DFT results

Within LAK, SnTiSr2O6 [No. 123] (at 2 GPa) is found to have a volume of 12.8 Å³ per atom.

ordered Sc2InSb0.5As0.5 [No. 123] was studied in revPBE, where its volume equals 23.0 Å³ per atom.

Cd7Ge [No. 123] was studied in r²SCAN, where its volume equals 21.6 Å³ per atom.

Within PBE, GeSi2O6 [No. 5] (-1% uniaxial strain along [100]) is found to have a lattice constant a of 8.714 Å, a lattice constant b of 5.009 Å, a lattice constant c of 5.599 Å, a density of 3.055 g/cm³, a mean distance to the nearest neighbour of 1.656 Å and a shortest distance from O to its first shell of neighbours of 1.638 Å.